Simulation summary

When InGa3Al4Sb7As (P1) is calculated with DFT (PBEsol), the ΔE$_{mix}$ vs. C2 InGa$_3$Al$_4$As$_8$ and C2 InGa$_3$Al$_4$Sb$_8$ is 8.069 meV/atom.